Ni3CoFe4 [I4/mmm, no. 139], uniaxial strain ε = +3% along [001] by MEAM (force field) → V/N 11.6 A^3/atom